{"compound": "LaCu₂ (101̄0) (P6/mmm) on top of HfN (100) (Fm3̄m)", "method": "r2SCAN+rVV10", "work of separation [J/m²]": 2.33, "shortest distance across [Å]": 2.01, "contact potential [eV]": 1.86}
{"compound": "P42/mnm TaO2(100) on Fm-3m Ar(111)", "method": "r2SCAN+rVV10", "remark": "this method failed a lab check: work of separation", "work of separation [J/m²]": 0.147}
{"compound": "ZrIr₃ (111) (Pm3̄m) on top of HfIr₃ (111) (Pm3̄m)", "method": "r2SCAN+rVV10", "work of separation [J/m²]": 6.06, "shortest distance across [Å]": 2.78, "contact potential [eV]": -0.115}
{"compound": "NaF (100) (Fm3̄m) on top of SnF₄ (001) (I4/mmm)", "method": "r2SCAN+rVV10", "work of separation [J/m²]": 0.140, "shortest distance across [Å]": 2.51, "interface dipole [eV]": -0.171}
{"compound": "SiC (110) (F4̄3m) on top of BaCu₂Se₂ (001) (Pnma)", "method": "r2SCAN+rVV10", "work of separation [J/m²]": 1.85, "shortest distance across [Å]": 1.96, "interface dipole [eV]": 0.170}
{"compound": "Ag (111) (Fm3̄m) on top of CaZnF₄ (112) (I4₁/a)", "method": "r2SCAN+rVV10", "remark": "this method failed a lab check: work of separation", "work of separation [J/m²]": 0.572}
{"compound": "Ru₅Si₃ (100) (Pbam) on top of Cu (110) (Fm3̄m), coincidence cell 3", "method": "r2SCAN+rVV10", "work of separation [J/m²]": 3.69, "shortest distance across [Å]": 2.20, "contact potential [eV]": 0.0824}
{"compound": "RuAl (110)/VC (001) (rock salt type)", "method": "r2SCAN+rVV10", "work of separation [J/m²]": 3.27, "work of adhesion (at most twice the metal's surface energy) [J/m²]": 3.27, "contact angle [degrees]": 77.8, "spacing [Å]": 1.91}
{"compound": "NiSi₂ (110) (Fm3̄m) on top of CdTe (110) (F4̄3m)", "method": "r2SCAN+rVV10", "remark": "this method failed a lab check: work of separation", "work of separation [J/m²]": 0.629}
{"compound": "Ni₃Sn₄ (100) (C2/m) on top of Ru (101̄0) (P6₃/mmc)", "method": "r2SCAN+rVV10", "work of separation [J/m²]": 3.76, "shortest distance across [Å]": 2.32, "contact potential [eV]": -0.533}
{"compound": "Ca₂Ge (011) (Pnma) on top of TiPtSn (110) (F4̄3m)", "method": "r2SCAN+rVV10", "work of separation [J/m²]": 1.99, "shortest distance across [Å]": 2.58, "interface dipole [eV]": -1.97}
{"compound": "GaN (0001)B (P6₃mc) on top of BP (111)A (F4̄3m), coincidence cell 2", "method": "r2SCAN+rVV10", "work of separation [J/m²]": 4.66, "shortest distance across [Å]": 1.59, "interface dipole [eV]": -1.49}
{"compound": "OsAs₂ (010) (Pnnm) on top of Al₂O₃ (112̄3) (R3̄c), coincidence cell 2", "method": "r2SCAN+rVV10", "work of separation [J/m²]": 0.821, "shortest distance across [Å]": 1.95, "interface dipole [eV]": 0.361}
{"compound": "Pt (111) (Fm3̄m) on top of PrNbO₄ (010) (C2/c)", "method": "r2SCAN+rVV10", "remark": "this method failed a lab check: work of separation", "work of separation [J/m²]": 0.942}
{"compound": "RuAl (110) (Pm3̄m) on top of W (110) (Im3̄m)", "method": "r2SCAN+rVV10", "work of separation [J/m²]": 5.39, "shortest distance across [Å]": 2.44, "contact potential [eV]": -0.169}
{"compound": "RuAl (100) (Pm3̄m) on top of ErMg (100) (Pm3̄m)", "method": "r2SCAN+rVV10", "work of separation [J/m²]": 4.60, "shortest distance across [Å]": 2.58, "contact potential [eV]": 1.53}
{"compound": "Ti₃SiC₂ (101̄2) (P6₃/mmc) on top of TiC (100) (Fm3̄m)", "method": "r2SCAN+rVV10", "work of separation [J/m²]": 3.11, "shortest distance across [Å]": 1.94, "contact potential [eV]": 0.0550}
{"compound": "P2/c ScNbO4(110) on P-4m2 InGaAs2(100) [zincblende (110)]", "method": "r2SCAN+rVV10", "work of separation [J/m²]": 0.455, "shortest distance across [Å]": 2.25, "interface dipole [eV]": -0.318}
{"compound": "CuAlS₂ (110) (I4̄2d) on top of InP (110) (F4̄3m)", "method": "r2SCAN+rVV10", "work of separation [J/m²]": 0.651, "shortest distance across [Å]": 2.42, "interface dipole [eV]": 0.619}
{"compound": "I41/amd Sn(110) on Fm-3m HoAs(100)", "method": "r2SCAN+rVV10", "work of separation [J/m²]": 0.827, "shortest distance across [Å]": 2.97, "contact potential [eV]": 0.571}
{"compound": "Sm (0001) (P6₃/mmc) on top of MoS₂ (0001) (P6₃/mmc)", "method": "r2SCAN+rVV10", "remark": "this method failed a lab check: work of separation", "work of separation [J/m²]": 1.65}
{"compound": "PaOBr₃ (101̄) (C2/m) on top of Nd₂S₃ (100) (Pnma)", "method": "r2SCAN+rVV10", "work of separation [J/m²]": 0.344, "shortest distance across [Å]": 2.75, "interface dipole [eV]": 0.176}
{"compound": "ZrO₂ (110) (Fm3̄m) on top of La₂SiO₅ (101̄) (P2₁/c)", "method": "r2SCAN+rVV10", "work of separation [J/m²]": 1.93, "shortest distance across [Å]": 2.03, "interface dipole [eV]": -0.291}
{"compound": "R-3m B6As(01-12) on I-42d CuAlS2(101)", "method": "r2SCAN+rVV10", "work of separation [J/m²]": 1.72, "shortest distance across [Å]": 1.84, "interface dipole [eV]": -0.147}
{"compound": "RbTbSe₂ (0001) (R3̄m) on top of MoS₂ (0001) (P6₃/mmc)", "method": "r2SCAN+rVV10", "work of separation [J/m²]": 0.302, "shortest distance across [Å]": 3.39, "interface dipole [eV]": -2.71}
{"compound": "HfB₂ (0001) (P6/mmm) on top of HoAuSn (110) (F4̄3m)", "method": "r2SCAN+rVV10", "remark": "this method failed a lab check: work of separation", "work of separation [J/m²]": 3.31}
{"compound": "LaBO₃ (101) (Pnma) on top of BiVO₄ (010) (C2/c)", "method": "r2SCAN+rVV10", "work of separation [J/m²]": 1.01, "shortest distance across [Å]": 2.28, "interface dipole [eV]": -1.31}
{"compound": "RbDyO₂ (0001) (R3̄m) on top of Si (110) (Fd3̄m), coincidence cell 4", "method": "r2SCAN+rVV10", "work of separation [J/m²]": 0.409, "shortest distance across [Å]": 3.62, "interface dipole [eV]": -3.60}
{"compound": "Imm2 Cu2SnTe3(010) on P63/mmc NbSe2(0001)", "method": "r2SCAN+rVV10", "work of separation [J/m²]": 0.337, "shortest distance across [Å]": 2.53, "contact potential [eV]": -1.26}
{"compound": "V₂AlC (101̄0) (P6₃/mmc) on top of FeRh (110) (Pm3̄m)", "method": "r2SCAN+rVV10", "work of separation [J/m²]": 3.03, "shortest distance across [Å]": 2.42, "contact potential [eV]": -0.476}
{"compound": "Fm-3m Ca(110) on Pm-3m LaCd(110)", "method": "r2SCAN+rVV10", "work of separation [J/m²]": 1.40, "shortest distance across [Å]": 3.24, "contact potential [eV]": -0.281}
{"compound": "Ag (111)/Ti-terminated Ti₂SnC (0001) (211 MAX type)", "method": "r2SCAN+rVV10", "work of separation [J/m²]": 3.33, "work of adhesion (at most twice the metal's surface energy) [J/m²]": 2.48, "contact angle [degrees]": 0, "spacing [Å]": 2.47}